{"formula": "Lu2MgO4", "sg": "Cmce, orthorhombic", "xc": "r2SCAN0", "calculated band-gap energy [eV]": 6.58}